Simulation summary

Compound & Case & Method & Distance from the Ge atom to its nearest neighbour, S (charge +4) [Å] & Displacement of the Ge atom from the lattice site (charge +4) [Å] & Distance from the Ge atom to its nearest neighbour, S (charge +2) [Å] & Displacement of the Ge atom from the lattice site (charge +2) [Å] & Distance from the Ge atom to its nearest neighbour, Cd (charge +1) [Å] & Displacement of the Ge atom from the lattice site (charge +1) [Å] \\
\hline
wurtzite CdS & sulfur-site germanium (GeS) & hybrid DFT (HSE06) & 2.45 & 2.03 & 2.49 & 2.41 & 2.79 & 0.02 \\